[a mean-field microkinetic model on optB88-vdW//rev-vdW-DF2 (worse than guessing on published processes)] deposition of ruthenium on Ru(0001) by thermal ALD cycles of Ru(p-cymene)(C(CH2)3)/N2H4, doses: 10 Pa for 2 s then 100 Pa for 10 s, with 5 s purges, cymene: p-cymene, tmm: trimethylenemethane (remark: this model missed its lab check; the model has no sink for the precursor's carbon, so any that stays limits growth; self-limited growth): net areal density of Ru atoms added per cycle at 400 °C = 1.4 atoms/nm²